Simulation summary

the RPA on formation and cohesion (on r²SCAN's orbitals) predicts that LiCaP (P-62m) has a RPA energy of formation ΔEf of -1.16 eV per atom and an atomisation energy per atom within the random phase approximation (RPA) of 3.27 eV per atom.